Calculations on the F_C-Ga_Si complex in 4H-silicon carbide (4H polytype, charge +1, spin 1/2, on the hexagonal site of Si and the quasi-cubic site of C, about C1 symmetry, nucleus: Si with 4 C at 1.84 to 1.90 Å, 3.14 Å from the atom with the most spin) with HSE (remark: this charge is never the stable one; the isotropic part lacks core polarization) yield a Fermi-contact hyperfine coupling a for silicon-29 of -80.5 MHz and a ²⁹Si anisotropic HFCC A_aniso (A∥ = A_iso + 2A_aniso) of -1.24 MHz.
With DD-PBE0 on HSE06 geometries, we obtain for interstitial Cu in diamond cubic Si [Fd-3m] (charge 0, spin 1/2, about Td symmetry, nucleus: Si with 4 Si at 2.36 to 2.39 Å and 1 Cu at 2.42 Å, 2.42 Å from the atom with the most spin, mean of 4 alike) (remark: probably depends on the cell's size; the isotropic part lacks core polarization) a Fermi-contact hyperfine coupling a for silicon-29 of -29.1 MHz and a ²⁹Si anisotropic HFCC A_aniso (A∥ = A_iso + 2A_aniso) of 0.26 MHz.